Calculated properties

rhombohedral TaCa3O6 (space group R-3, No. 148)
functional: r2SCAN meta-GGA
orbital-resolved DOS at E_F for Ca 3d (eV⁻¹ per Ca atom): 0.081
orbital-resolved DOS at E_F for Ta 5d (eV⁻¹ per Ta atom): 0.012
orbital-resolved DOS at E_F for O 2p (eV⁻¹ per O atom): 1.19